Computed values

formula	case	method	remark	E_rel w.r.t. monoclinic P21/c bulk and H2O(g) at 0 K [meV per cation]
free-standing (100) slab of nonpolar orthorhombic (Pbcn) ZrO2 with 6 cation layers	hkl in the 5.0 × 5.6 × 5.2 Å cell setting, 2 H2O/29 Å² adsorbed on each face	LDA on r2SCAN+rVV10 geometries	not checked against measurements; the Pbcn crystal isn't quite a minimum	72.8
substrate-free Hf0.5Zr0.5O2 film 6 cation layers thick, cut parallel to the (110) plane of the tetragonal P42/nmc crystal	Miller indices referred to a 3.6 × 3.6 × 5.2 Å cell, alternating Hf and Zr planes, 1 H2O adsorbed per 26 Å² cell on each surface	PBEsol on r2SCAN+rVV10 geometries	not checked against measurements; it may have no barrier to the lower form; only metastable	298.7